First-principles data

crystal	symmetry	system	functional	remark	result
Sn$_{2}$SeS$_{3}$	P1	-	LDA	-	average volume per atom 26.1 Å³/atom
SnGeSSe	Pmc21	-	rev-vdW-DF2	-	enthalpy of formation -0.40 eV/atom
PdPtS2	P2/m	(100) surface, 21.4 Å film	PBE	-	electron affinity (EA) 5.39 eV
θ-Al$_{2}$Cu	-	point defect Vac$_\text{Al}^{0}$, cell size N$_{atoms}$ = 24	LDA	-	DOS near E$_{F}$ (about ±0.4 eV) 0.360 states/eV per atom
Fe$_{3}$Co$_{2}$Pt	P4/mmm	(110) face, film thickness 3.9 Å	r2SCAN	-	work function φ 4.83 eV
Be$_{2}$Li	Fd$\bar{3}$m	point defect Li$_\text{Be}^{0}$, cell size N$_{atoms}$ = 48	PBE+D4	-	DOS near E$_{F}$ (about ±0.4 eV) 0.267 states/eV per atom
Si$_{3}$C$_{2}$Ge	Imm2	(100) face, film thickness 6.5 Å	PBE	-	VBM depth below vacuum 5.07 eV
TlGaSeTe	P4/mbm	(100) surface, 12.7 Å film	HSE06@PBE	-	electron affinity (EA) 4.72 eV
Sc$_{3}$InN$_{4}$	I4/mmm	point defect Ti$_\text{Sc}$ (site 2 of 2), substituted fraction x = 1/12	PBEsol	-	unit-cell edge length a 4.499 angstrom; length of lattice vector c 9.026 angstrom; average nearest-neighbor distance at the 6-coordinate dopant site 2.150 angstrom; relative change in volume per atom -1.250 %
Mg$_{8}$SiGe$_{3}$	Pm$\bar{3}$m	point defect In$_\text{Mg}$, substituted fraction x = 1/16	SevenNet-0 (machine-learned potential)	-	substitutional energy 0.58 eV
TiWN$_{2}$	P$\bar{6}$m2	point defect Mn$_\text{W}$, substituted fraction x = 1/9	MACE-MPA-0 (machine-learned potential)	-	substitutional energy 0.40 eV
Hf2GaSb3	P-4m2	neutral Sb vacancy (8-fold site), 24-atom cell, from the pure elements	PBE	doubtful: it includes the strain energy of another functional's geometry	E$_{f}$ 1.89 eV